Computed values

crystal; functional; remark; log₁₀[k_∞(100 °C)/(cm³ molec⁻¹ s⁻¹)]; log₁₀[k_∞(200 °C)/(cm³ molec⁻¹ s⁻¹)]; log₁₀[k_∞(300 °C)/(cm³ molec⁻¹ s⁻¹)]; log₁₀[k_∞(400 °C)/(cm³ molec⁻¹ s⁻¹)]
gas-phase protolysis Hf(N(CH3)2)3Cp + HI → Hf(N(CH3)2)3I + CpH; transition-state theory with Eckart tunneling on PW6B95-D3(BJ)//ωB97X-D3(BJ); "the same calculation in ωB97M-V missed its lab check on rates; a far lower saddle may exist"; -29.6; -26.3; -24.1; -22.6